According to DD-PBE0 on HSE06 geometries, the (Sn_Ga–Li_Ga) defect complex in beta-gallium oxide (charge +1, spin 1, on the Ga site with 4 O at a mean 1.84 Å and the Ga site with 6 O at a mean 2.00 Å, about Cs symmetry, nucleus: Ga with 4 O at 1.82 to 1.86 Å, 3.31 Å from the atom with the most spin, mean of 2 alike) (remark: the sign means little, as η is near 1) has a nuclear quadrupole coupling constant (NQCC) of gallium-69 of 17.6 MHz.
At the DD-PBE0 on HSE06 geometries level, the Moᵢ defect in gallium nitride (charge +3, spin 3/2, about Cs symmetry, nucleus: Ga with 4 N at 1.91 to 2.02 Å, 2.81 Å from the atom with the most spin) (remark: the sign means little, as η is near 1) shows a nuclear quadrupole coupling constant (NQCC) of gallium-69 of 26.9 MHz.